First-principles data

ordered In0.75Ga0.25N (space group Cm) was studied in DFT-r2SCAN, where its E_f equals -0.19 eV atom⁻¹. beta-SrCN2 (space group R-3m) was studied in DFT-HSE06, where its E_f equals -0.86 eV atom⁻¹. Experiment gives SrCN2 (phase not stated) a formation enthalpy of -72.5 kcal/mol (298 K). Within r²SCAN+rVV10, RbSnH (space group P21/m) is found to have an E_f of -0.28 eV atom⁻¹. Within r²SCAN+rVV10, SrHg2Se2S (space group Cmc21) is found to have an E_f of -0.91 eV atom⁻¹. HgGa4Sb4Te (space group R3m) was studied in r²SCAN+rVV10, where its E_f equals -0.19 eV atom⁻¹. ordered Ta2.5Nb2.5Mo (space group C2/m) was studied in DFT-r2SCAN, where its E_f equals -0.05 eV atom⁻¹. Within DFT-r2SCAN, orthoferrite TmFeO3 is found to have an E_f of -2.87 eV atom⁻¹. ordered Ga0.5Al0.5Sb (space group I-42d) was studied in r²SCAN+rVV10, where its E_f equals -0.22 eV atom⁻¹. KNO2 (space group P21/c) was studied in DFT-r2SCAN, where its E_f equals -0.98 eV atom⁻¹. When KNO2 (monoclinic, Cm) is measured, the formation enthalpy is -0.9592 eV/atom (298 K). Within DFT-r2SCAN, Na4CdO3 (space group Cc) is found to have an E_f of -1.33 eV atom⁻¹. Within DFT-r2SCAN, Ho2MgTiO6 (space group P21/c) is found to have an E_f of -3.63 eV atom⁻¹. Within DFT-r2SCAN, CdZn2Se3 (space group Cc) is found to have an E_f of -0.81 eV atom⁻¹. CuBC4N4 (space group P-43m) was studied in DFT-HSE06, where its E_f equals 0.24 eV atom⁻¹. Within DFT-r2SCAN, CuMn2S4 (space group Fd-3m) is found to have an E_f of -0.79 eV atom⁻¹. Within DFT-r2SCAN, Fe2Ir (space group Cmcm) (ISPIN = 1) is found to have an E_f of 0.43 eV atom⁻¹. Within DFT-r2SCAN, SrCu4Si (space group P-6m2) is found to have an E_f of -0.13 eV atom⁻¹. Within DFT-r2SCAN, YNi4Zn8 (space group I4/mmm) is found to have an E_f of -0.31 eV atom⁻¹. RbMo3Br7 (space group Cc) was studied in r²SCAN+U+rVV10, where its E_f equals -0.77 eV atom⁻¹. Ca3Bi2O7 (space group Cmc21) was studied in DFT-r2SCAN, where its E_f equals -2.16 eV atom⁻¹. Within r²SCAN+U, Sr7Mn4O13 (space group P21/c) is found to have an E_f of -2.71 eV atom⁻¹. SrO3 (space group Aea2) was studied in DFT-r2SCAN, where its E_f equals -1.51 eV atom⁻¹. Ba3Ti3O8 (space group C2/m) was studied in DFT-r2SCAN, where its E_f equals -3.24 eV atom⁻¹. Within DFT-r2SCAN, Ni2Co3O8 (space group C2/m) is found to have an E_f of -1.16 eV atom⁻¹. Sc2Pd3Ga (space group P-3m1) was studied in DFT-r2SCAN, where its E_f equals -0.88 eV atom⁻¹. Within DFT-r2SCAN, Ba3Ag3Au2 (space group P-62m) is found to have an E_f of -0.48 eV atom⁻¹. Within r²SCAN+U, AgZn3V4O12 (space group R-3) is found to have an E_f of -1.97 eV atom⁻¹. stannite-type Ag2ZnSnS4 was studied in DFT-HSE06, where its E_f equals -0.49 eV atom⁻¹. Within r²SCAN+rVV10, Cs4MgCl6 (space group R-3c) is found to have an E_f of -2.33 eV atom⁻¹. Within r²SCAN+rVV10, Sc2GeTe (space group R3m) (no spin) is found to have an E_f of -1.12 eV atom⁻¹. Within DFT-r2SCAN, ZnGaSnSb3 (space group Imm2) is found to have an E_f of -0.12 eV atom⁻¹. Within DFT-r2SCAN, SrPd2Zn9 (space group I41/amd) is found to have an E_f of -0.36 eV atom⁻¹. Y3Bi2Se (space group C2/m) was studied in r²SCAN+rVV10, where its E_f equals -1.42 eV atom⁻¹.